Relaxed structures from a DFT study of Nb at the Σ3 (112)[1-10] symmetric tilt grain boundary in fcc Cu

They can include metastable forms and reference structures, such as a clean host or a free molecule. Learned potentials proposed many of the starting structures, and made any amorphous part.

A slab (Cu231Nb), relaxed in r2SCAN with the first 20 atoms held:
232
Lattice="5.0567 6.1932 0 -5.0567 6.1932 0 0 0 54.39" pbc="T T F"
Cu -2.526 3.67 26.237
Cu 0.003 3.67 26.237
Cu 2.531 3.67 26.237
Cu 0.003 9.863 26.237
Cu -3.79 5.796 26.675
Cu -1.262 5.796 26.675
Cu 1.267 5.796 26.675
Cu 3.795 5.796 26.675
Cu -1.262 1.969 27.656
Cu 1.267 1.969 27.656
Cu -1.262 8.162 27.656
Cu 1.267 8.162 27.656
Cu 0.003 0.103 28.703
Cu -1.262 4.193 28.675
Cu 1.267 4.193 28.675
Cu -2.526 6.297 28.703
Cu 0.003 6.297 28.703
Cu 2.531 6.297 28.703
Cu -1.262 10.386 28.675
Cu 1.267 10.386 28.675
Cu -1.274 10.105 6.302
Cu 1.322 3.642 6.43
Cu -1.274 3.701 6.445
Cu 1.187 9.835 6.431
Cu -2.573 5.688 7.053
Cu 0.026 5.688 7.053
Cu 2.506 5.791 7.086
Cu 0.003 11.984 7.086
Nb -1.273 7.879 7.517
Cu -1.273 1.62 7.742
Cu 1.206 1.595 7.762
Cu 1.306 7.788 7.763
Cu -2.535 3.673 8.544
Cu -0.016 3.673 8.544
Cu 2.504 3.737 8.554
Cu 0.003 9.931 8.555
Cu -3.785 5.796 9.277
Cu -1.275 5.786 9.255
Cu 1.234 5.796 9.277
Cu 3.781 5.803 9.256
Cu -0.015 1.657 9.998
Cu -2.529 7.864 9.957
Cu -0.02 7.864 9.958
Cu 2.522 7.85 9.999
Cu -1.275 3.73 10.729
Cu 1.249 3.731 10.725
Cu -1.275 9.934 10.718
Cu 1.258 9.924 10.726
Cu -2.537 5.799 11.457
Cu -0.013 5.798 11.457
Cu 2.516 5.795 11.452
Cu -0.009 11.989 11.451
Cu -1.274 1.66 12.187
Cu 1.256 1.668 12.184
Cu -1.274 7.86 12.169
Cu 1.253 7.861 12.184
Cu -2.539 3.729 12.912
Cu -0.008 3.728 12.912
Cu 2.523 3.729 12.911
Cu -0.012 9.922 12.91
Cu -3.802 5.794 13.644
Cu -1.272 5.794 13.644
Cu 1.256 5.794 13.645
Cu 3.784 5.79 13.646
Cu -0.01 1.663 14.374
Cu -2.534 7.857 14.369
Cu -0.009 7.857 14.37
Cu 2.524 7.856 14.374
Cu -1.271 3.726 15.098
Cu 1.258 3.727 15.101
Cu -1.271 9.919 15.107
Cu 1.257 9.92 15.101
Cu -2.533 5.789 15.834
Cu -0.007 5.789 15.834
Cu 2.521 5.789 15.833
Cu -0.005 11.982 15.833
Cu -1.269 1.659 16.564
Cu 1.259 1.659 16.557
Cu -1.269 7.852 16.561
Cu 1.258 7.853 16.557
Cu -2.532 3.722 17.294
Cu -0.006 3.722 17.294
Cu 2.522 3.722 17.297
Cu -0.004 9.916 17.297
Cu -3.796 5.784 18.023
Cu -1.268 5.785 18.027
Cu 1.26 5.784 18.023
Cu 3.788 5.785 18.021
Cu -0.001 1.656 18.746
Cu -2.532 7.85 18.745
Cu 2.524 7.85 18.746
Cu -0.002 7.85 18.745
Cu -1.267 3.72 19.494
Cu 1.261 3.72 19.495
Cu -1.266 9.913 19.494
Cu 1.263 9.913 19.495
Cu -2.531 5.781 20.211
Cu -0.001 5.781 20.211
Cu 2.527 5.781 20.21
Cu -0.002 11.975 20.21
Cu -1.265 1.655 20.927
Cu 1.263 1.655 20.93
Cu -1.265 7.848 20.927
Cu 1.263 7.847 20.93
Cu -2.528 3.716 21.703
Cu -0.001 3.716 21.703
Cu 2.528 3.716 21.702
Cu 0 9.909 21.702
Cu -3.793 5.773 22.392
Cu -1.264 5.773 22.391
Cu 1.265 5.773 22.392
Cu 3.793 5.773 22.392
Cu 0.001 1.651 23.104
Cu -2.526 7.844 23.104
Cu 0 7.845 23.104
Cu 2.53 7.845 23.104
Cu -1.262 3.711 23.932
Cu 1.266 3.71 23.931
Cu -1.262 9.904 23.931
Cu 1.266 9.904 23.931
Cu -2.526 5.762 24.555
Cu 0.002 5.763 24.555
Cu 2.531 5.763 24.556
Cu 0.002 11.956 24.556
Cu -1.261 1.648 25.265
Cu 1.268 1.648 25.265
Cu -1.261 7.841 25.267
Cu 1.267 7.841 25.265
Cu 0.004 2.363 29.819
Cu -2.525 8.556 29.82
Cu 0.004 8.556 29.82
Cu 2.532 8.556 29.82
Cu -3.788 6.604 30.742
Cu -1.26 6.604 30.742
Cu 1.268 6.604 30.742
Cu 3.797 6.604 30.742
Cu -2.523 4.52 31.043
Cu 0.005 4.52 31.043
Cu 2.534 4.52 31.044
Cu 0.005 10.713 31.044
Cu -1.259 2.549 32.006
Cu 1.269 2.55 32.007
Cu -1.259 8.743 32.007
Cu 1.269 8.743 32.007
Cu 0.004 0.493 32.82
Cu -2.525 6.686 32.82
Cu 0.004 6.686 32.82
Cu 2.532 6.686 32.82
Cu -1.262 4.623 33.361
Cu 1.267 4.623 33.361
Cu -1.262 10.816 33.361
Cu 1.267 10.816 33.361
Cu 0.002 2.585 34.195
Cu -2.526 8.778 34.195
Cu 0.003 8.778 34.195
Cu 2.531 8.778 34.195
Cu -3.791 6.707 34.951
Cu -1.262 6.707 34.952
Cu 1.266 6.707 34.951
Cu 3.794 6.707 34.951
Cu -2.528 4.646 35.605
Cu 0 4.646 35.605
Cu 2.529 4.646 35.605
Cu 0 10.839 35.605
Cu -1.264 2.59 36.381
Cu 1.264 2.59 36.381
Cu -1.264 8.784 36.381
Cu 1.264 8.784 36.381
Cu -0.002 0.522 37.118
Cu -2.53 6.715 37.118
Cu -0.002 6.715 37.118
Cu 2.527 6.715 37.118
Cu -3.795 4.655 37.818
Cu -1.267 4.655 37.818
Cu 1.262 4.655 37.818
Cu 3.79 4.655 37.818
Cu -0.002 2.594 38.567
Cu -2.531 8.787 38.567
Cu -0.002 8.787 38.567
Cu 2.526 8.787 38.567
Cu -3.796 6.722 39.3
Cu -1.268 6.722 39.3
Cu 1.261 6.722 39.3
Cu 3.789 6.722 39.3
Cu -2.533 4.659 40.018
Cu -0.005 4.66 40.018
Cu 2.524 4.659 40.018
Cu -0.005 10.853 40.018
Cu -1.27 2.598 40.753
Cu 1.259 2.598 40.753
Cu -1.27 8.791 40.753
Cu 1.258 8.791 40.753
Cu -0.007 0.532 41.485
Cu -2.535 6.726 41.485
Cu -0.006 6.726 41.485
Cu 2.522 6.726 41.485
Cu -3.799 4.663 42.215
Cu -1.271 4.663 42.215
Cu 1.258 4.663 42.215
Cu 3.786 4.663 42.215
Cu -0.007 2.601 42.943
Cu -2.535 8.794 42.943
Cu -0.007 8.794 42.943
Cu 2.521 8.794 42.943
Cu -3.801 6.729 43.673
Cu -1.272 6.729 43.673
Cu 1.256 6.729 43.673
Cu 3.784 6.729 43.673
Cu -2.538 4.661 44.41
Cu -0.009 4.661 44.41
Cu 2.519 4.661 44.41
Cu -0.009 10.854 44.41
Cu -1.274 2.604 45.129
Cu 1.254 2.604 45.129
Cu -1.274 8.798 45.129
Cu 1.254 8.798 45.129
Cu -0.01 0.504 45.842
Cu -2.539 6.697 45.842
Cu -0.01 6.698 45.842
Cu 2.518 6.698 45.842
Cu -1.275 4.646 46.641
Cu 1.254 4.646 46.641
Cu 3.782 4.646 46.641
Cu 1.254 10.84 46.641
Cu -0.01 2.603 47.296
Cu -2.538 8.796 47.296
Cu -0.01 8.796 47.296
Cu 2.518 8.796 47.296
Cu -3.802 6.77 47.925
Cu -1.274 6.77 47.925
Cu 1.254 6.77 47.925
Cu 3.783 6.77 47.925
